Within r²SCAN, one extra Y atom in phosphosilicate glass whose P:Si atomic ratio is 1:8 (q = +3, average of the lowest-energy sites of the cells) (remark: the glass is a bond-switching model) is found to have a Bader charge on the Y atom of 2.37 e and a M_tot of 0.0 μ_B. Within r2SCAN+rVV10 + harmonic transition-state theory on rescaled r2SCAN geometries and vibrations, helium diffusing interstitially in AlTi in P4/mmm (along the [001] axis of maximum diffusivity) (remark: not checked against measurements; run without spin, though r2SCAN would give the crystal moments; most of the impurity would be trapped at vacancies, so a measured diffusivity would be lower) is found to have a base-10 logarithm of the diffusivity D (m²/s) at 100 °C of -9.8, a base-10 logarithm of the diffusivity D (m²/s) at 400 °C of -8.2, a base-10 logarithm of the diffusivity D (m²/s) at 800 °C of -7.6, a diffusion E_a (local Arrhenius slope, 400 °C) of 0.25 eV and a log₁₀ of the diffusivity prefactor in m²/s at 400 °C of -6.4.